{"compound": "monoclinic ordered Hf0.2Zr0.8Se2", "space_group": "C2/m, #12", "method": "PET-OMat-S+D3(BJ) (machine-learned potential)", "B0 [GPa]": 41}
{"compound": "orthorhombic Ga5Co2La(010) slab", "space_group": "Immm, #71", "system": "10.2 Å thick film", "method": "DFT (r2SCAN)", "work function Φ [eV]": 4.11}
{"compound": "tetragonal Fe3B2", "space_group": "P4/mbm, #127", "system": "Mn-for-Fe substitution (MnFe) (4-fold site), site fraction 1/24", "method": "PET-OMat-S (machine-learned potential)", "substitution energy [eV]": 0.03}
{"compound": "RuCo6Cu5", "space_group": "Pm", "method": "DFT-PBEsol", "near-Fermi-level density of states (DOS, window half-width ≈ 0.4 eV) [states/eV per atom]": 0.999, "spin polarisation in the vicinity of the Fermi level [%]": -45.80, "maximum local spin moment [Bohr magnetons]": 1.700}